Calculated properties

ZnNi14Ta [P4/mmm] by r²SCAN -> total m_s (with SOC) 6.94 μB per formula unit
AuLaCa [P-62m] by r²SCAN -> total m_s (with SOC) 0.00 μB per formula unit
Ag3Ba4Te [Pm] by r²SCAN -> total m_s (with SOC) 0.67 μB per formula unit
In6Ge2IrO8 [Fm-3m] by r²SCAN -> total m_s (with SOC) 0.46 μB per formula unit
WNi6Pt2 [P-1] by r²SCAN -> total m_s (with SOC) 1.94 μB per formula unit
ZnPt2Ba6 [P-31m] by r²SCAN -> total m_s (with SOC) 0.11 μB per formula unit
SnMgSc6 [P4/mmm] by r²SCAN -> total m_s (with SOC) 4.27 μB per formula unit
Hf2PtCu3 [P4mm] by r²SCAN -> total m_s (with SOC) 0.21 μB per formula unit
TlYb3N [Pm-3m] by r²SCAN -> total m_s (with SOC) 0.86 μB per formula unit
In4AuLa5 [P4/mmm] by r²SCAN -> total m_s (with SOC) 0.27 μB per formula unit
K3Li2TlF9 [P-3m1] by r²SCAN -> total m_s (with SOC) 1.00 μB per formula unit
Sc6PdSn2 [P-62m] by r²SCAN -> total m_s (with SOC) 3.75 μB per formula unit
Tl2Pu3TeO12 [P-1] by r²SCAN+U -> total m_s (with SOC) 7.61 μB per formula unit
Y5Sb3 [P63/mcm] by r²SCAN+rVV10 -> total m_s (with SOC) 1.33 μB per formula unit
Sn5GaCo3 [C2/m] by r²SCAN -> total m_s (with SOC) 1.19 μB per formula unit
Ga4Ir4Ni5 [I4/m] by r²SCAN -> total m_s (with SOC) 1.89 μB per formula unit
Ru3Ta2Sc [P4/mmm] by r²SCAN -> total m_s (with SOC) 0.26 μB per formula unit
AuMn2Ge2 [Pmma] by r²SCAN -> total m_s (with SOC) 3.20 μB per formula unit
IrTi3Hf2 [P63/mmc] by r²SCAN -> total m_s (with SOC) 0.00 μB per formula unit
Y6NiSn2 [P-62m] by r²SCAN -> total m_s (with SOC) 3.46 μB per formula unit
Np4LiO12 [P-1] by r²SCAN -> total m_s (with SOC) 0.93 μB per formula unit
Mg2Co5SnB2 [P4/mbm] by r²SCAN -> total m_s (with SOC) 0.08 μB per formula unit
CuNi12Sb3 [P4/mmm] by r²SCAN -> total m_s (with SOC) 1.47 μB per formula unit
WV3Nb [C2/m] by r²SCAN -> total m_s (with SOC) 0.33 μB per formula unit
AcCs3F7 [Cm] by r²SCAN -> total m_s (with SOC) 1.00 μB per formula unit
Zn2AuBa6 [C2/m] by r²SCAN -> total m_s (with SOC) 0.57 μB per formula unit
CuSc6Sb2 [P-62m] by r²SCAN -> total m_s (with SOC) 5.34 μB per formula unit
SnMn2LiO6 [P1] by r²SCAN+U -> total m_s (with SOC) 7.00 μB per formula unit
CuHf4Ge [I422] by r²SCAN -> total m_s (with SOC) 0.47 μB per formula unit
Zn2PtPd6 [P42/mnm] by r²SCAN -> total m_s (with SOC) 0.58 μB per formula unit
AuCu2Sc6 [Immm] by r²SCAN -> total m_s (with SOC) 0.55 μB per formula unit
Mn5SbP6O24 [P1] by r²SCAN+U -> total m_s (with SOC) 6.00 μB per formula unit